m-HfO2 (110) slab in vacuum (P21/c, 8 cation layers), with 3 adsorbed H2O per face in a 38 Å² surface unit cell
functional: r²SCAN on r²SCAN+rVV10 geometries
remark: not checked against measurements; sensitive to the arrangement of H
magnitude of the vacuum-level step across the film: 0.01 eV

antipolar o-ZrO2 (100) film (Pbca, freestanding, 6 cation layers thick), indexed with a = 10.1 Å, b = 5.3 Å, c = 5.1 Å, coverage of 2 H2O per 27 Å² on each surface
functional: LDA on r²SCAN+rVV10 geometries
remark: not checked against measurements; sensitive to the arrangement of H
magnitude of the vacuum-level step across the film: 0.00 eV

m-Hf0.5Zr0.5O2 (001) slab in vacuum (P21/c, 6 cation layers), alternating Hf/Zr layers, coverage of 2 NH3 per 27 Å² surface cell on each side
functional: PBEsol on r²SCAN+rVV10 geometries
remark: not checked against measurements; sensitive to the arrangement of H
magnitude of the vacuum-level step across the film: 0.16 eV